Calculated properties

According to r2SCAN+rVV10, CdSr2As2 (Cmc21, orthorhombic) has a ρ of 4.68 g/cm3 and an E_coh per atom of 3.27 eV atom⁻¹. At the r2SCAN level, ZrGaF7 (P21/c, monoclinic) shows a ρ of 4.44 g/cm3, an energy relative to the most stable decomposition products of 6 meV per atom and an E_coh per atom of 5.16 eV atom⁻¹.